HSE06 on r²SCAN geometries predicts that a Zn atom (bonded to 4 O; 3.80 Å from the defect) at an O vacancy (charge +2; the missing O was bonded to 2 In, 1 Ga and 1 Zn; nearest metals In at 2.4 Å, In at 2.5 Å, Zn at 2.5 Å, Ga at 2.9 Å and Ga at 3.4 Å) in amorphous InGaZnO4 (cooled at 3 K/ps) (remark: such values missed their lab check; a learned potential made the glass) has a ⁶⁷Zn C_Q of 20.0 MHz.